DFT results

Within DFT (r2SCAN), RbHS in Cmcm is found to have a static dielectric constant of 6.
Br2ClInSr in P21/m (ε_biax = +1.2% in the (001) plane) was studied in DFT (PBEsol), where its static dielectric constant equals 12.
Within DFT (r2SCAN), dicalcium silicate in C2/c is found to have a static dielectric constant of 8.
MgP2Sr2 in Cmc21 was studied in DFT (r2SCAN), where its static dielectric constant equals 14.
Ga4AlAs4N in P1 was studied in DFT (r2SCAN) (remark: doubtful), where its static dielectric constant equals 14.
O4PtZr in I41md was studied in DFT (PBEsol) (remark: doubtful), where its static dielectric constant equals 22.
Mg3Se2Te2Zn in C2 was studied in DFT (r2SCAN), where its static dielectric constant equals 8.
Within DFT (PBEsol), rock-salt SrO in Fm-3m (+1.6% biaxial strain in the (001) plane, other dimensions held) is found to have a static dielectric constant of 22. Experiment gives unstrained SrO (cubic, Fm-3m) a static permittivity of 13.3.
Within DFT (PBEsol), MgCu2SiS4 in Pmn21 is found to have a static dielectric constant of 9.
baddeleyite-type NOTa (ε_biax = +2% in the (001) plane) was studied in DFT (PBEsol), where its static dielectric constant equals 29.
SrBi2SnO6 in R3 was studied in DFT (PBEsol), where its static dielectric constant equals 37.
Within DFT (r2SCAN), AgSSeY in Cmm2 (uniaxial [010] strain of +1.5%) (remark: doubtful) is found to have a static dielectric constant of 18.
Within DFT (PBEsol), AgAl2CuTe4 in I-4 ((100) biaxial strain, ε∥ = +3%, ε⊥ = 0) (remark: doubtful) is found to have a static dielectric constant of 12.
Ga2MgN4Sn in I-42m was studied in DFT (PBEsol) (remark: doubtful), where its static dielectric constant equals 11.
ORbTl in R3m was studied in r2SCAN+D3(BJ)-ATM, where its static dielectric constant equals 12.
Within DFT (PBEsol), Hf2O6Ti in P-31m (remark: doubtful: two programs disagree under PBEsol) is found to have a static dielectric constant of 153.